Q: What does r2SCAN with hybrid band edges give for amorphous Si0.7Mg0.3O1.7 on 4H-SiC (remark: a learned potential made the glass)?
A: The valence-edge offset (hole barrier) is 2.991 eV.

Q: What does r2SCAN+rVV10 give for a Fd-3m TiW(110) [bcc (110)]/I4_1/amd HfSiO4(101) stack?
A: The shortest film–substrate distance is 2.07 Å and the dipole-induced potential shift at the interface is 2.33 eV.

Task: estimate the r2SCAN with HSE06 band edges result for the interface between Hf3Ti and a-SiO2 (remark: a learned potential made the glass; doubtful).
Answer: Schottky barrier Φp 5.609 eV

Q: What does r2SCAN+rVV10 give for a P-42_1m BaTe3(001)/C2/m Al2O3(100) stack?
A: The W_sep is 0.20 J/m2, the shortest film–substrate distance is 3.28 Å and the dipole-induced potential shift at the interface is -0.45 eV.